When a shorted capacitor of tetragonal (P4mm) KNbO3 (001) between Ir(001) electrodes (17 cation planes thick, ending in NbO2, fcc Ir strained to fit the film, abrupt single-domain model) is calculated with r2SCAN+rVV10 (remark: not checked against measurements), the minimum in-plane principal strain applied to the electrode to match the film (positive for tension) is 3.2 % and the maximum principal strain of the electrode matched to the film (tensile positive) is 3.2 %.
When the Σ51 (551)[1-10] symmetric tilt grain boundary in diamond-cubic Ge is calculated with r²SCAN, the radius of the largest empty sphere, measured to the nearest atom center is 2.84 Å.
We ran PBE0-D3(BJ)//ωB97X-D3(BJ) on gaseous IrI4 (name: iridium tetraiodide) (remark: not checked against measurements) and found that its vertical ionization energy is 8.11 eV and its first adiabatic ionization energy is 7.99 eV.
We ran optB88-vdW//rev-vdW-DF2 on Ta(C₂H₅)Cl₄* → TaCl₄* + C₂H₅* on Al-terminated Al₃Ta(110) (remark: the same calculation in rev-vdW-DF2 missed its lab check) and found that its energy barrier for the surface reaction from the adsorbed initial state is 0.39 eV.
We ran rev-vdW-DF2 on NH* dissociation to H* and N* on the Cu(111) surface (remark: this method missed its lab check) and found that its energy barrier for the surface reaction from the adsorbed initial state is 2.10 eV.
When the ligand transfer F* + Ga(CH3)3 → CH3* + GaF(CH3)2, which hands CH3 to a top Al atom (originally bonded to 3 O and 3 F) on fluorinated α-phase Al₂O₃(0001) with 15.3 F per square nanometre (1.37 nm² cell) is calculated with RPBE//r2SCAN+rVV10 (remark: not checked against measurements), the pre-reaction adsorption energy, negative for a bound state is 0.24 eV.
We ran PBE0-D3(BJ) on gaseous AsMe3 and found that its coordination bond length As-C, central atom to ligand is 1.963 Å, its intrinsic atomic orbital (IAO) charge of the central As atom is 0.56 e and its Bader partial charge on the As centre is 0.91 e.
We ran transition-state theory on r2SCAN+rVV10 (no better than guessing on published processes) on the initial uptake of methylsilane with no inhibitor on H-terminated Ge(100)-(2×1) (one H per dimer atom) vs. a-SiO₂ (4.1 OH/nm²) (precursor at 10 Pa) (remark: this method missed its lab check on sticking probabilities; first steps on ideal surfaces, not a film's selectivity; one patch of a glass that a learned potential made; the slab has a lower form; this approach missed its lab check on selectivity) and found that its uptake-rate ratio of hydrogen-passivated germanium to SiO₂ at 400 °C (log10 scale) is -3.5, its uptake-rate ratio of hydrogen-passivated germanium to SiO₂ at 500 °C (log10 scale) is -2.9 and its uptake-rate ratio of hydrogen-passivated germanium to SiO₂ at 600 °C (log10 scale) is -2.4.